DFT results

| formula | symmetry | case | functional | remark | result |
|---|---|---|---|---|---|
| tetragonal NbHf3CN2 | I4mm, tetragonal | tungsten-on-hafnium substitution (4-fold site), 1 in 15 | r²SCAN+SOC | doubtful: it includes the strain energy of another functional's geometry | substitution energy 1.8 eV |
| monoclinic IrMgP | P2_1/c, monoclinic | (010) surface, 10.3 Å film | DFT-r2SCAN | - | surface energy 1.5 J/m² |
| Ca4AlSn3 | C2/c | Zr substituting for Ca, 1 in 16 | DFT-HSE06 | - | substitution energy 1.5 eV |
| BaSr4Ca | P4/mmm | - | rev-vdW-DF2 | - | density of states within about 0.2 eV of the Fermi level 1.281 states/eV per atom |
| SrMg2Ag | Cmcm | - | DFT-HSE06 | - | calculated band gap 0.0 eV |
| Nb5Se4 | I4/m | (110) surface, 13.9 Å film | DFT-PBEsol | - | density of states within about 0.2 eV of the Fermi level 0.521 states/eV per atom |
| tetragonal Ga2Ti6N | P4/mmm, tetragonal | - | HISS | - | density of states within about 0.4 eV of the Fermi level 0.658 states/eV per atom |
| Zr3Se4 | - | (001) film, about 12 Å thick, with Te for the outermost Se | HISS | - | density of states within about 0.2 eV of the Fermi level 0.243 states/eV per atom |